Computed values

[r2SCAN meta-GGA] Na₆S₅O (space group P31m, no. 157): directionally averaged hole effective mass (harmonic mean) = 2.903 m_0
[DFT (PBEsol)] polar orthorhombic zirconium dioxide(100) surface, 5.3 Å film (remark: doubtful: a label or description may not fit the structure that was computed): surface energy σ = 1.3 J/m^2; vs measured: ZrO2 (monoclinic, P21/c): mean surface energy 2.9 J/m² (surface enthalpy, hydrated surface, averaged over facets, calorimetry on nanoparticles)
[r2SCAN meta-GGA] Cs₄PBr (space group R3̄m, no. 166) (remark: doubtful: it includes the strain energy of another functional's geometry): E_form = -0.9 eV/atom
[SCAN] zinc blende indium(III) arsenide, point defect Te_As, 1 in 16: calculated occupied-unoccupied gap = 0.000 eV
[DFT-LDA] hafnium niobium nitride HfNbN₂ (space group P3̄m1, no. 164), (112̄0) surface, 4.5 Å film: calculated bandgap energy = 0.0 eV
[DFT-LDA] rutile hafnia(001) surface, 4.8 Å film: calculated bandgap energy = 2.5 eV; vs measured: bulk HfO2 (phase not stated): band gap 5.8 eV
[PET-OMat-S (machine-learned potential)] Nb4W2Ta3Mo (space group Amm2): G_Hill = 46.25 GPa, polycrystalline Young's modulus (Hill) = 128.9 GPa, maximum zone-centre vibrational frequency of the computational cell = 236.0 cm⁻¹, excess enthalpy over a mechanical mixture of Fmm2 Nb₂WMo₂ and Fmm2 Nb₂WTa₂ = -24.56 meV atom⁻¹, Poisson's ratio from the Hill-averaged bulk and shear moduli = 0.393, speed of sound (longitudinal, polycrystalline) = 4.486 km/s
[DFT (PBE)] Fe₂O₃ (iron(III) oxide) (space group R3̄c, no. 167): net magnetic moment μ = 0.4 μB/atom; vs measured: Fe2O3 (phase not stated): saturation moment per atom 0.48 μB (saturation moment at 0 K, printed per Fe atom, ferromagnetic form)
[rSCAN] manganese bismuth telluride MnBi₂Te₄ (space group R3̄m, no. 166), isolated sheet, 1 layer: net magnetic moment μ = 0.7 μB/atom
[DFT (PBEsol)] TiSi (titanium monosilicide) (space group Cmmm, no. 65), (010) surface, 10.3 Å film: workfunction = 3.7 eV
[r2SCAN+D4] BiSb₃Se₃Te₃, point defect Se_Te⁰ (site 3 of 3) in a sheet, 20-atom cell (remark: doubtful): ionisation energy = 5.2 eV
[vdW-DF2] nickel iridium germanide NiIrGe (space group P4/nmm, no. 129), point defect Co_Ni, 12.5% Co (remark: doubtful: the average over energy may be far from the value at the Fermi level itself, and can even change the other way): density of states within about 0.4 eV of the Fermi energy = 0.820 states/eV per atom